According to PET-MAD-S 1.6 (machine-learned potential), a neutral Si vacancy (site 5 of 5) in Ge8Si5C3 (space group Cm) (48-atom cell, from the pure elements) has a formation energy of 2.91 eV. At the HSE06 level, Cd4ZnHg3Se4Te4 (space group Cm) (remark: doubtful: it includes the strain energy of another functional's geometry) shows an energy of mixing from CdZnSeTe and CdHgSeTe in the R3m structure of -3.351 meV/atom. At the r²SCAN level, neutral N at an interstitial site in BaPtPd2 (space group C2/m) (36-atom cell) shows a largest shift of a host atom of 0.228 Å. At the HSE06 level, Cu at the Zn position in Zn2SiO5 (space group Cm) (1 in 8) shows a substitution energy of 2.19 eV. According to GGA-PBEsol, the (0 1 0) surface plane of IrGaAl4 (space group I41/amd) (8.4 Å film) has a work function of 4.51 eV. At the HISS+SOC level, the (1 0 0) surface plane of PbClI (space group P4/nmm) (7.1 Å film) (remark: doubtful: it includes the strain energy of another functional's geometry) shows a surface energy of 0.10 J/m². At the HSE06 level, the (1 0 0) surface plane of Tc2P3 (space group C2/m) (15.3 Å film) shows a density of states within about 0.2 eV of the Fermi level of 0.299 states/eV per atom. According to sX-LDA, the (0 0 1) surface plane of SrPb2F6 (space group Immm) (6.2 Å film) has an ionization potential of 7.35 eV. According to HISS+SOC, Sb at the Bi position in K2YBiS4 (space group P2/m) (1 in 4) has a calculated widest gap near the Fermi level of 2.232 eV and a calculated gap between filled and empty levels of 2.232 eV. According to r²SCAN, Cd at the Au position in SrAuP (space group P63/mmc) (1 in 8) has a lattice constant a of 4.357 Å, a lattice constant c of 8.566 Å, a mean distance from the doped site to its 3 nearest neighbours of 2.558 Å and a change in volume per atom of 1.300 %. At the HSE06 level, Sn at the In position (next to 1 In and 3 S) in In3GaSeS3 (space group Pm) (1 in 12) (remark: doubtful: the cells may be in different spin or electronic states, so their differences needn't come from the stated change) shows a calculated widest gap near the Fermi level of 1.558 eV and a calculated gap between filled and empty levels of 0.000 eV. At the HSE06 level, the (0 0 1) surface plane of Na4UO5 (space group I4/m) (6.9 Å film) shows a calculated smallest direct gap of 3.738 eV. At the r2SCAN+SOC level, a neutral Rh antisite on the As site (5-fold site) in Ca2TiRh4As3 (space group P-4m2) (30-atom cell) shows a density of states within about 0.4 eV of the Fermi level of 0.552 states/eV per atom. At the MACE-MPA-0 (machine-learned potential) level, Ga at the Be position in Sr3BeN2O (space group P4/mmm) (1 in 4) shows a substitution energy of 1.44 eV. According to SCAN+rVV10, Ba6PtS5 (space group C2/m) (remark: doubtful) has a mean electron effective mass of 1.27 electron masses. According to HSE06, a neutral P-on-As antisite in HfZrAsP (space group P-3m1) (32-atom cell) has a density of states within about 0.4 eV of the Fermi level of 0.222 states/eV per atom.